First-principles data

amorphous phase of InGaZnO₄ (3 K/ps quench), Zn atom (bonded to 5 O; 3.16 Å from the defect) at an O vacancy holding one H (charge +1; as H on metal; the missing O was bonded to 1 In, 1 Ga and 1 Zn; nearest metals In at 1.7 Å, Ga at 2.1 Å, Zn at 2.2 Å, Zn at 2.8 Å and Ga at 3.0 Å) by DFT (r2SCAN) (remark: such values missed their lab check; a learned potential made the glass) => ⁶⁷Zn quadrupolar coupling constant C_Q 21.7 MHz, η (EFG) 0.44